## InSiP (R3m, No. 160)
PBEsol on HSE06 bands with spin–orbit coupling results
electron mobility at 300 K (mean over directions): 111.7 cm²/(V s)
electron mobility at 300 K (in the basal plane): 159.9 cm²/(V s)
electron mobility at 300 K (along c): 15.40 cm²/(V s)
hole mobility at 300 K (mean over directions): 260.9 cm²/(V s)
hole mobility at 300 K (in the basal plane): 304.4 cm²/(V s)
hole mobility at 300 K (along c): 174.0 cm²/(V s)

## ordered Rb2Sn1.5Ge0.5SbBi (Cm, No. 8)
optB88-vdW results
remark: doubtful: it includes the strain energy of another functional's geometry
energy of mixing from Rb2Sn2SbBi and Rb2Ge2SbBi in the P3m1 structure: 7.404 meV/atom

## LaCO3F (P-62m)
r2SCAN results
remark: without LO-TO splitting
highest zone-center phonon: 1466 cm-1

## Ge2BiAsTe5 (Cm, No. 8)
HSE06 results
calculated smallest direct gap: 0.379 eV

## ordered Cd0.75Zn0.25S0.75Te0.25 (R3m, No. 160)
evGW0@r2SCAN results
calculated smallest direct gap: 1.792 eV

## ordered W0.5Mo0.5Si0.5Ge1.5 (Amm2, No. 38)
PBEsol+DMFT results
calculated band gap: 0.00 eV

## BaSrCrTaO6 (F-43m, No. 216)
PBEsol+DMFT results
remark: not the ground state
largest lasting moment of a d shell in the paramagnet: 2.900 μB
largest instantaneous moment of a d shell: 3.049 μB

## ordered Mg0.25Cd0.5Zn0.25O (Cm, No. 8)
SCAN results
remark: doubtful: it includes the strain energy of another functional's geometry
formation energy: -1.72 eV/atom